Computed values

Q: What does r2SCAN with HSE06 band edges give for the Ta5Sb4/Si (001) interface (remark: this method failed its lab check)?
A: The n-SBH is 0.45 eV and the p-SBH is 0.67 eV.

Q: What does r2SCAN+rVV10 with HSE06 band edges give for cubic LaMg2 (100)/rhombohedral NaTmS2 (10-14) (remark: this method failed a lab check: a barrier's change between two metals on one substrate; 4f levels left out)?
A: The n-SBH is 0.35 eV and the p-SBH is 2.82 eV.

Task: estimate the r2SCAN+rVV10 with HSE06 band edges result for Cd (0001)/ML ZrS3 (remark: this method failed a lab check: a barrier's change between two contacts, against spectra).
Answer: n-SBH 0.041 eV and p-SBH 1.983 eV

Q: What does r2SCAN+rVV10 with HSE06 band edges give for Pnma CoB(001) on P42/mnm MgF2(110) (remark: this method failed a lab check: a barrier's change between two metals on one substrate)?
A: The n-SBH is 3.17 eV and the p-SBH is 6.47 eV.